In3GaSb4(210) surface (No. 215), Sb termination above 2 In, from the bulk band edges by r2SCAN+rVV10 → CBM depth below vacuum 4.22 eV
Li2CuW2O8(101) surface (No. 2), O termination above Li, from the bulk band edges by r2SCAN → CBM depth below vacuum 5.59 eV
B1 ScN(110) surface, a half layer of ScN termination above ScN, from the bulk band edges by r2SCAN → CBM depth below vacuum 3.38 eV
AgHfO(PO4) (C2/c), (110) surface, ending in Ag (out of AgP) over O, P (out of AgP) and O, from the bulk band edges by HSE06 → CBM depth below vacuum 2.53 eV
rock-salt MgSe (Fm-3m), (311) surface, ending in half a plane of Se over Mg, from the bulk band edges by HSE06 → CBM depth below vacuum 3.65 eV
Ca2PtRhO6 (C2/m), (001) surface, ending in O over Rh, from the bulk band edges by HSE06 → CBM depth below vacuum 5.27 eV
Zr3SiO8 (I-42m), (112) surface, ending in 3 O over O and Zr3Si, from the bulk band edges by HSE06 → CBM depth below vacuum 3.55 eV
LiBa2Cu3O6(001) surface (No. 69), 2 Ba termination above 2 O, from the bulk band edges by HSE06 (remark: The ionisation energy lies outside the usual range, so it may be wrong) → CBM depth below vacuum -0.73 eV
C30H28Co2N6O10(100) surface (No. 2), H (out of CH2) termination above HO (out of C2H3O), O, H (out of CoHO), CoO (out of CoHO), CH, H, CHNO, CN, CH, C2H2 (out of C2H3O), C, C, CHNO, CH2, CH (out of CH2) and 2 C, from the bulk band edges by r2SCAN+rVV10 → CBM depth below vacuum 2.85 eV
Ca10V3O12(PO4)3F2(10-11) surface (No. 174), O termination above a half layer of Ca, O, O and CaVO, from the bulk band edges by HSE06 → CBM depth below vacuum 1.98 eV
SrCu2F8 (I422), (001) surface, ending in half a plane of Cu over 4 F, from the bulk band edges by r2SCAN → CBM depth below vacuum 7.72 eV
Ca2MgCrN4(010) surface (No. 31), Ca2N2 termination above MgCr, from the bulk band edges by HSE06 → CBM depth below vacuum 1.04 eV